First-principles data

We ran r2SCAN meta-GGA on CaCu2SnS4 (I-42m) and found that its Bader volume averaged over Ca sites is 15.1 Å³, its Bader volume averaged over Cu sites is 15.2 Å³, its Bader volume averaged over Sn sites is 18.7 Å³ and its Bader volume averaged over S sites is 28.4 Å³.
When GaIn$_4$Ag (#140) is calculated with r2SCAN meta-GGA, the Bader volume averaged over Ag sites is 22.1 Å³, the Bader volume averaged over In sites is 24.8 Å³ and the Bader volume averaged over Ga sites is 19.7 Å³.
When Sn$_4$CuTi (#124) is calculated with r2SCAN meta-GGA, the absolute value of eQV_zz/h at the copper nucleus is 4.88 MHz, the highest nuclear quadrupole resonance frequency of copper is 2.44 MHz, the EFG V$_{zz}$ (Sn) is -17.7 ×10²¹ V/m² and the asymmetry parameter η of the Sn EFG tensor is 0.28.
When Na2PuO4 (Pbam) is calculated with r2SCAN+U, the ΔE$_{hull}$ is 0.0 meV per atom and the ρ is 6.23 g/cm³.
When C$_{12}$H$_{19}$Cl$_2$N$_3$OPd (#2) is calculated with r2SCAN with spin–orbit coupling, the SOC-induced valence-band spin splitting is 0.00 meV, the valence-band spin-splitting coefficient α is 0.00 eV Å, the spin splitting Δ$_{CB}$ is 0.00 meV and the CB spin-splitting coefficient α is 0.00 eV Å.
When Zn$_3$CuIr$_2$ (#65) is calculated with r2SCAN meta-GGA, the ħω_p is 4.94 eV, the rms Fermi velocity ⟨v_F²⟩^(1/2) is 9.12 ×10⁵ m/s, the interconnect figure of merit ρλ is 19.2 ×10⁻¹⁶ Ω m², the minimum unscreened plasma frequency is 4.45 eV, the maximum plasma energy ħω_p is 5.46 eV and the product of bulk resistivity and mean free path (ρ$_{0λ}$) along the optimal axis is 16.2 ×10⁻¹⁶ Ω m².
When Cd$_2$Ag$_2$KF$_7$ (#44) is calculated with r2SCAN meta-GGA, the ΔE$_{hull}$ is 76 meV per atom, the E$_{coh}$ is 3.30 eV atom⁻¹ and the ρ is 5.02 g/cm³.
When BaGeOF$_4$ (#57) is calculated with r2SCAN meta-GGA, the mean net atomic charge of Ba from Bader analysis is 1.76 e, the mean net atomic charge of Ge from Bader analysis is 2.70 e, the mean net atomic charge of O from Bader analysis is -1.32 e and the mean net atomic charge of F from Bader analysis is -0.78 e.
We ran r2SCAN meta-GGA on In$_{16}$Ni$_3$Y$_4$ (#123) and found that its ρλ figure of merit along the worst transport axis is 43.5 ×10⁻¹⁶ Ω m².
We ran r2SCAN meta-GGA on alpha-CuAgPO$_4$ and found that its elastic constant C$_{46}$ is -10.3 GPa.
When MgSc$_2$C (#194) is calculated with r2SCAN meta-GGA, the real part of the relative permittivity at 633 nm is -0.02 and the ε$_2$ at 633 nm is 10.
When In$_2$Cu$_3$Pd$_4$ (#12) is calculated with r2SCAN meta-GGA, the ħω_p is 6.63 eV, the rms Fermi velocity ⟨v_F²⟩^(1/2) is 8.83 ×10⁵ m/s, the interconnect figure of merit ρλ is 10.3 ×10⁻¹⁶ Ω m², the minimum unscreened plasma frequency is 5.52 eV, the maximum plasma energy ħω_p is 7.39 eV and the product of bulk resistivity and mean free path (ρ$_{0λ}$) along the optimal axis is 8.94 ×10⁻¹⁶ Ω m².
We ran HSE06 hybrid DFT on RuGd$_2$Si$_2$ (#12) and found that its computed bandgap is 0.00 eV.
When Ag4In5 (C2/m) is calculated with r2SCAN meta-GGA, the interband part of Im ε(ω) at a photon energy of 3 eV is 6.1 and the interband part of Im ε(ω) at a photon energy of 5 eV is 2.1.
When La2Ru2Sn2N (C2/m) is calculated with r2SCAN meta-GGA, the ħω_p is 2.33 eV, the rms Fermi velocity ⟨v_F²⟩^(1/2) is 3.01 ×10⁵ m/s, the interconnect figure of merit ρλ is 30.1 ×10⁻¹⁶ Ω m², the minimum unscreened plasma frequency is 1.41 eV, the maximum plasma energy ħω_p is 3.06 eV and the product of bulk resistivity and mean free path (ρ$_{0λ}$) along the optimal axis is 19.5 ×10⁻¹⁶ Ω m².
We ran r2SCAN+rVV10 on C$_{19}$H$_{12}$CoN$_4$O$_4$ (#9) and found that its elastic constant C$_{44}$ is 8.6 GPa, its elastic constant C$_{55}$ is 2.3 GPa, its elastic constant C$_{66}$ is 1.9 GPa, its elastic constant C$_{15}$ is 4.3 GPa, its elastic constant C$_{25}$ is 1.0 GPa and its elastic constant C$_{35}$ is 0.8 GPa.